First-principles data

Within r²SCAN on r²SCAN+rVV10 geometries, intact adsorbed CF3COOH on bare Ru(0001) (coverage 0.99 per nm²) is found to have a work function Φ of the adsorbate/substrate system of 5.22 eV.
Intact adsorbed butanal on clean Mo(110) surface (adsorbed at an areal density of 0.89/nm²) was studied in r²SCAN on r²SCAN+rVV10 geometries, where its work function Φ of the adsorbate/substrate system equals 4.04 eV.